- monoclinic HfO2 (space group P21/c), Ru on Hf's site, charge -3, spin 1/2, about C1 symmetry, nucleus: Ru with 4 O at 2.02 to 2.13 Å and 1 Hf at 2.67 Å, part of the defect and with the most spin: PBEsol on HSE06 geometries (remark: not checked against measurements; this charge is never the stable one) e²Qq/h for ¹⁰¹Ru -156 MHz